Calculated properties

Task: estimate the DFT (LDA) result for tetragonal Y$_6$AlC$_2$Pb (P4/mmm, no. 123).
Answer: lattice parameter along the a axis 4.803 angstrom, c lattice constant 9.608 angstrom, mass per unit volume 5.932 g/cm^3, average nearest-neighbour interatomic distance 2.595 angstrom, shortest Y–neighbor distance in the first coordination shell 2.395 angstrom and longest Y–neighbour distance in the first coordination sphere 2.409 angstrom

Q: What does DFT-PBE give for TbNiCu5 (Pnma, No. 62)?
A: The lattice parameter along the a axis is 8.026 angstrom, the unit cell dimension b is 4.981 angstrom and the c lattice constant is 10.01 angstrom.